Calculated properties

Within PET-OMAD-S (machine-learned potential), rhombohedral NbTaLi2O6 (R-3) ((0001) biaxial strain, ε = +2.4%) is found to have a strain energy of 7.986 meV per atom and an avg. in-plane stress (+ = tension) of 5.067 GPa.

Within r2SCAN, trigonal ZnMg2O3 (P-3m1) (under uniaxial strain of -1.2% in the [0001] direction) is found to have a strain energy of 1.332 meV per atom and a longitudinal stress in uniaxial tension (+) or compression (−) of -3.774 GPa.